DFT results

CdMgSeS [P3m1] | r2SCAN+rVV10 and r2SCAN (remark: signs depend on the cell's orientation) | piezoelectric coefficient d15: 11.4 pC/N | piezoelectric coefficient d22: -2.6 pC/N | piezoelectric coefficient d31: 4.8 pC/N | piezoelectric coefficient d33: -9.6 pC/N